Computed values

When O interstitial in amorphous In-Ga-Zn-O (In:Ga:Zn = 5:1:3) (at a site where it rests at charge 0 as a peroxide ion, with O bonded to Zn at 1.97 Å, In at 2.35 Å, and O bonded to In at 2.11 Å, In at 2.16 Å) is calculated with DD-PBE0 (remark: a learned potential made the glass; not checked against measurements, and a related check on crystals missed; a single hole may be bound too weakly; one site in one model), the (1−/2−) double acceptor level below the conduction band is 1.33 eV and the (1−/2−) double acceptor level above the valence band is 1.45 eV.
When Be incorporated on the Pb sublattice (BePb) in orthorhombic PbZrO3 (on the 4g site with 4 O neighbours at a mean 2.50 Å) is calculated with HSE06 (remark: a charge may not be stable; a lower state may be missing; the host's gap is unsure), the (0/2−) transition level below the conduction band is 0.20 eV.
We ran HISS on interstitial O in amorphous InGaZnO4 (at a site where it rests at charge 0 as a peroxide ion, with O bonded to Ga at 2.05 Å, and O bonded to In at 2.15 Å, In at 2.21 Å, In at 2.65 Å) (remark: a learned potential made the glass; not checked against measurements, and a related check on crystals missed; a single hole may be bound too weakly; one site in one model; includes a lasting rearrangement of the glass) and found that its (1−/2−) double acceptor level below the conduction band is 1.83 eV and its (1−/2−) double acceptor level above the valence band is 1.60 eV.
When interstitial H in amorphous Sn-Zn oxide (Sn:Zn = 1:2) (154-atom sample no. 4) is calculated with HSE06 (relaxed in HSE06) (remark: a learned potential made the glass; not checked against measurements; the RPA puts such levels lower in energy), the charge transition level ε(+1/-1) below the CBM using the lowest-energy site of each charge state (-1 state restricted to the hydride) is -0.91 eV and the EC − ε(+1/-1) with each charge state at its lowest-energy site is -0.60 eV.